Calculations on C6O3N6 (P63/m) with r2SCAN+rVV10 yield a self-trapping energy of the hole polaron of 0.61 eV and a STH level depth of 1.35 eV.
Calculations on Ta8Ru (I4/mmm, No. 139) with r2SCAN yield a cell volume per atom of 17.4 Å^3/atom.